DFT results

When Ge1 I8 In2 in C2/m, no. 12 is calculated with r2SCAN+rVV10, the shear modulus of elasticity is 6 GPa and the modulus of elasticity is 15 GPa. We ran r2SCAN+rVV10 on phase Egg (AlSiO3(OH)) and found that its shear modulus of elasticity is 132 GPa and its modulus of elasticity is 314 GPa. We ran r2SCAN on Ag2 Cd1 S1 Se3 Si1 in Cm, no. 8 and found that its shear modulus of elasticity is 15 GPa and its modulus of elasticity is 42 GPa. When Ag1 Al1 S1 Se1 in Cc, no. 9 is calculated with r2SCAN, the shear modulus of elasticity is 19 GPa and the modulus of elasticity is 52 GPa. We ran r2SCAN on Al3 Fe1 Tc2 in Pmmm, no. 47 and found that its shear modulus of elasticity is 66 GPa and its modulus of elasticity is 175 GPa. We ran r2SCAN on Gd4 Te7 in P-42m, no. 111 and found that its shear modulus of elasticity is 32 GPa and its modulus of elasticity is 80 GPa. When LiFeAlH6 in P63 is calculated with PBEsol, the shear modulus of elasticity is 32 GPa and the modulus of elasticity is 78 GPa. When Cr3 Mn3 Ni16 Si7 in R3m, no. 160 is calculated with r2SCAN, the shear modulus of elasticity is 94 GPa and the modulus of elasticity is 242 GPa. We ran r2SCAN on ZrTi2C3 in P-3m1 and found that its shear modulus of elasticity is 179 GPa and its modulus of elasticity is 432 GPa. When O11 Sr4 V4 in Pm, no. 6 is calculated with r2SCAN+U, the shear modulus of elasticity is 79 GPa and the modulus of elasticity is 200 GPa. When O8 P2 Sc1 Y1 in I-4m2, no. 119 is calculated with r2SCAN, the shear modulus of elasticity is 73 GPa and the modulus of elasticity is 190 GPa. When Rb2AsCl5 in I4mm is calculated with r2SCAN+rVV10, the shear modulus of elasticity is 9 GPa and the modulus of elasticity is 23 GPa. When calcite-type InBO3 is calculated with r2SCAN, the shear modulus of elasticity is 77 GPa and the modulus of elasticity is 202 GPa. We ran r2SCAN on Sb1 Ti5 in Cmmm, no. 65 and found that its shear modulus of elasticity is 51 GPa and its modulus of elasticity is 132 GPa. When H6 Os1 Sr2 in Fm-3m, no. 225 is calculated with r2SCAN, the shear modulus of elasticity is 34 GPa and the modulus of elasticity is 85 GPa. We ran r2SCAN+rVV10 on Hg3BeS4 in I-42m and found that its shear modulus of elasticity is 21 GPa and its modulus of elasticity is 57 GPa. When Mn2Pd9Bi in P4/mmm is calculated with r2SCAN, the shear modulus of elasticity is 49 GPa and the modulus of elasticity is 133 GPa. We ran r2SCAN on Ba5 O11 Ru2 in C2/c, no. 15 and found that its shear modulus of elasticity is 42 GPa and its modulus of elasticity is 110 GPa. When Hf1 O4 Zr1 in P-1, no. 2 is calculated with r2SCAN+rVV10, the shear modulus of elasticity is 99 GPa and the modulus of elasticity is 251 GPa. When BaRh2 in Fd-3m is calculated with r2SCAN, the shear modulus of elasticity is 31.1 GPa and the modulus of elasticity is 85 GPa. When Ca1 H4 Sr1 in Pnma, no. 62 is calculated with r2SCAN, the shear modulus of elasticity is 32 GPa and the modulus of elasticity is 77 GPa. When ZnPtTeO6 in P-31c is calculated with r2SCAN+rVV10, the shear modulus of elasticity is 68 GPa and the modulus of elasticity is 178 GPa. When Ba2CrO4 in P21/c is calculated with r2SCAN, the shear modulus of elasticity is 29 GPa and the modulus of elasticity is 75 GPa. We ran r2SCAN on Co8Pt3 in C2/m and found that its shear modulus of elasticity is 86 GPa and its modulus of elasticity is 227 GPa. We ran r2SCAN+rVV10 on In2 Te6 Zr3 in C2/m, no. 12 and found that its shear modulus of elasticity is 24 GPa and its modulus of elasticity is 58 GPa. When ZnBe3O4 in I-42m is calculated with r2SCAN, the shear modulus of elasticity is 115 GPa and the modulus of elasticity is 289 GPa. When Ti2MoAu in Fm-3m is calculated with r2SCAN, the shear modulus of elasticity is 65 GPa and the modulus of elasticity is 174 GPa. We ran r2SCAN on tetragonal spinel MgMn2O4 and found that its shear modulus of elasticity is 59 GPa and its modulus of elasticity is 156 GPa. When Si1 Te4 Zn2 in I-42m, no. 121 is calculated with r2SCAN+rVV10, the shear modulus of elasticity is 20 GPa and the modulus of elasticity is 52 GPa. We ran r2SCAN on C4 Nb5 Ti1 in C2/m, no. 12 and found that its shear modulus of elasticity is 115 GPa and its modulus of elasticity is 296 GPa. When Au4 Cu3 Pd1 in P4/mmm, no. 123 is calculated with r2SCAN, the shear modulus of elasticity is 32 GPa and the modulus of elasticity is 91 GPa. We ran r2SCAN+U on Al3 O6 V1 in R3, no. 146 and found that its shear modulus of elasticity is 124 GPa and its modulus of elasticity is 319 GPa.